Computed values

We ran r²SCAN on CoCu₈ (110) in No. 139 (10.6 Å thick layer) and found that its average nearest-neighbour interatomic distance is 2.503 Å, its film thickness measured between the outermost atomic centers is 8.852 Å and its minimum nearest-neighbour distance is 2.484 Å.

We ran PBEsol on Hf₄N₄V (100) in No. 87 (13.8 Å thick layer) and found that its average nearest-neighbour interatomic distance is 2.115 Å, its film thickness measured between the outermost atomic centers is 13.22 Å and its minimum nearest-neighbour distance is 1.926 Å.

When AlMoSb (100) in No. 107 (5.2 Å thick layer) is calculated with r²SCAN, the average nearest-neighbour interatomic distance is 2.597 Å, the film thickness measured between the outermost atomic centers is 3.862 Å and the minimum nearest-neighbour distance is 2.319 Å.

We ran r²SCAN on the (010) surface of ZrCuSn in Pnma (4.3 Å film) and found that its average nearest-neighbour interatomic distance is 2.684 Å, its film thickness measured between the outermost atomic centers is 2.866 Å and its minimum nearest-neighbour distance is 2.663 Å.

When GeMnO₃ (001) in No. 15 (10.3 Å thick layer) is calculated with HSE06 (remark: not the ground state), the average nearest-neighbour interatomic distance is 1.801 Å, the film thickness measured between the outermost atomic centers is 9.227 Å and the minimum nearest-neighbour distance is 1.701 Å.

We ran r²SCAN on the (11-20) surface of MoCo3Si5 in P3m1 (3.8 Å film) and found that its average nearest-neighbour interatomic distance is 2.259 Å, its film thickness measured between the outermost atomic centers is 2.053 Å and its minimum nearest-neighbour distance is 2.171 Å.

We ran r²SCAN on Pb₃S₄Sn (010) in No. 12 (10.4 Å thick layer) and found that its average nearest-neighbour interatomic distance is 2.757 Å, its film thickness measured between the outermost atomic centers is 8.290 Å and its minimum nearest-neighbour distance is 2.603 Å.

We ran HSE06 on BaSe₂Zn (101) in No. 84 (12.8 Å thick layer) and found that its average nearest-neighbour interatomic distance is 2.627 Å, its film thickness measured between the outermost atomic centers is 11.05 Å and its minimum nearest-neighbour distance is 2.310 Å.

When CuNi₂ (010) in No. 15 (8.6 Å thick layer) is calculated with PBEsol, the average nearest-neighbour interatomic distance is 2.402 Å, the film thickness measured between the outermost atomic centers is 7.051 Å and the minimum nearest-neighbour distance is 2.373 Å.

We ran PBEsol on a (100) surface slab of GeTe (approx. thickness 12 Å, Sn instead of the outermost Ge) and found that its average nearest-neighbour interatomic distance is 2.894 Å, its vertical height h between the lowest and highest atoms is 9.076 Å and its shortest interatomic distance between a substituted site and the remainder of the film is 2.921 Å.

When a (001) surface slab of MoPt₂ (approx. thickness 12 Å, Pd instead of the outermost Pt) is calculated with PBEsol, the average nearest-neighbour interatomic distance is 2.696 Å, the vertical height h between the lowest and highest atoms is 10.89 Å and the shortest interatomic distance between a substituted site and the remainder of the film is 2.671 Å.

We ran r²SCAN on C₂Ta₂Ti (110) in No. 15 (17.7 Å thick layer) and found that its average nearest-neighbour interatomic distance is 2.102 Å, its film thickness measured between the outermost atomic centers is 16.39 Å and its minimum nearest-neighbour distance is 2.054 Å.

We ran HSE06 on Cl₆CsI (112̄0) in No. 166 (20.0 Å thick layer) and found that its average nearest-neighbour interatomic distance is 2.615 Å, its film thickness measured between the outermost atomic centers is 18.91 Å and its minimum nearest-neighbour distance is 2.443 Å.

When Pb₃SeSn₂Te₄ (100) in No. 139 (6.7 Å thick layer) is calculated with r²SCAN, the average nearest-neighbour interatomic distance is 3.014 Å, the film thickness measured between the outermost atomic centers is 4.544 Å and the minimum nearest-neighbour distance is 2.829 Å.

When CuY₃ (110) in No. 123 (12.2 Å thick layer) is calculated with r²SCAN, the average nearest-neighbour interatomic distance is 3.006 Å, the film thickness measured between the outermost atomic centers is 9.755 Å and the minimum nearest-neighbour distance is 2.836 Å.

We ran r²SCAN on BaFeP (100) in No. 129 (5.7 Å thick layer) and found that its average nearest-neighbour interatomic distance is 2.566 Å, its film thickness measured between the outermost atomic centers is 4.568 Å and its minimum nearest-neighbour distance is 2.247 Å.

We ran r²SCAN on Au₃CuPd₂Sn₆ (101̄0) in No. 164 (3.6 Å thick layer) and found that its average nearest-neighbour interatomic distance is 2.633 Å, its film thickness measured between the outermost atomic centers is 2.405 Å and its minimum nearest-neighbour distance is 2.578 Å.

When a (001) surface slab of AlPd₈ (approx. thickness 8 Å, In instead of the outermost Al) is calculated with PBEsol, the average nearest-neighbour interatomic distance is 2.686 Å, the vertical height h between the lowest and highest atoms is 6.176 Å and the shortest interatomic distance between a substituted site and the remainder of the film is 2.754 Å.

We ran r²SCAN on KRhSe₂ (112̄0) in No. 160 (3.8 Å thick layer) and found that its average nearest-neighbour interatomic distance is 2.656 Å, its film thickness measured between the outermost atomic centers is 2.569 Å and its minimum nearest-neighbour distance is 2.414 Å.

We ran r²SCAN on AgIn₂Ni₂ (112̄0) in No. 156 (4.3 Å thick layer) and found that its average nearest-neighbour interatomic distance is 2.526 Å, its film thickness measured between the outermost atomic centers is 2.894 Å and its minimum nearest-neighbour distance is 2.434 Å.

We ran HSE06 on the (11-20) surface of LaAgSeTe in R-3m (9.5 Å film) and found that its average nearest-neighbour interatomic distance is 2.823 Å, its film thickness measured between the outermost atomic centers is 7.777 Å and its minimum nearest-neighbour distance is 2.766 Å.

We ran PBEsol on Au₂MnSn₆ (001) in No. 71 (7.1 Å thick layer) and found that its average nearest-neighbour interatomic distance is 2.773 Å, its film thickness measured between the outermost atomic centers is 4.662 Å and its minimum nearest-neighbour distance is 2.717 Å.

When HfO₈SiTi₂ (100) in No. 44 (9.6 Å thick layer) is calculated with HSE06, the average nearest-neighbour interatomic distance is 1.799 Å, the film thickness measured between the outermost atomic centers is 8.999 Å and the minimum nearest-neighbour distance is 1.710 Å.

When K₂NaNbO₄ (100) in No. 82 (11.4 Å thick layer) is calculated with PBEsol, the average nearest-neighbour interatomic distance is 2.085 Å, the film thickness measured between the outermost atomic centers is 9.890 Å and the minimum nearest-neighbour distance is 1.840 Å.

We ran r²SCAN on the (100) surface of V2In in I4/mmm (7.9 Å film) and found that its average nearest-neighbour interatomic distance is 2.542 Å, its film thickness measured between the outermost atomic centers is 6.495 Å and its minimum nearest-neighbour distance is 2.366 Å.

We ran r²SCAN on Ag₃PtZn₄ (110) in No. 123 (8.2 Å thick layer) and found that its average nearest-neighbour interatomic distance is 2.652 Å, its film thickness measured between the outermost atomic centers is 6.598 Å and its minimum nearest-neighbour distance is 2.541 Å.

When NiSi₃Sr (100) in No. 107 (12.4 Å thick layer) is calculated with r²SCAN, the average nearest-neighbour interatomic distance is 2.466 Å, the film thickness measured between the outermost atomic centers is 10.70 Å and the minimum nearest-neighbour distance is 2.210 Å.

We ran HSE06 on NiO₃Se (100) in No. 62 (5.8 Å thick layer) (remark: not the ground state) and found that its average nearest-neighbour interatomic distance is 1.766 Å, its film thickness measured between the outermost atomic centers is 4.848 Å and its minimum nearest-neighbour distance is 1.695 Å.

When CGe₂La₂Mn₂ (010) in No. 12 (10.2 Å thick layer) is calculated with PBEsol (remark: doubtful), the average nearest-neighbour interatomic distance is 2.207 Å, the film thickness measured between the outermost atomic centers is 8.134 Å and the minimum nearest-neighbour distance is 1.794 Å.

We ran PBEsol on a (001) surface slab of Ir₂Ni (film thickness ~12 Å, {110}-oriented with respect to the parent cubic axes, Rh in place of the outermost Ir) and found that its average nearest-neighbour interatomic distance is 2.534 Å, its vertical height h between the lowest and highest atoms is 10.20 Å and its shortest interatomic distance between a substituted site and the remainder of the film is 2.473 Å.

When AlGaP₂ (001) in No. 11 (19.3 Å thick layer) is calculated with HSE06, the average nearest-neighbour interatomic distance is 2.317 Å, the film thickness measured between the outermost atomic centers is 18.09 Å and the minimum nearest-neighbour distance is 2.207 Å.

When F₂TlV (112̄0) in No. 166 (6.5 Å thick layer) is calculated with r²SCAN, the average nearest-neighbour interatomic distance is 2.294 Å, the film thickness measured between the outermost atomic centers is 4.722 Å and the minimum nearest-neighbour distance is 1.992 Å.